Calculated properties

r2SCAN on r2SCAN+rVV10 geometries predicts that a C atom (in C3H8N; bonded to 3 H and C) of the adsorbed product of the step Hf(NEtMe)4 → Hf(NEtMe)3* + NEtMe* on bare alpha-quartz SiO₂ (0001) with a siloxane (Si–O–Si) bridged termination (areal coverage of 0.70 per square nanometer) (remark: the product may have lower forms) has a ground-state partial charge on C from Bader analysis of -0.02 e, a net Bader charge of the core-ionized carbon atom, core-hole charge included of -1.12 e and a number of electrons gained by the adsorbate on core-hole formation from Bader analysis, which overestimates the charge transfer of 0.09.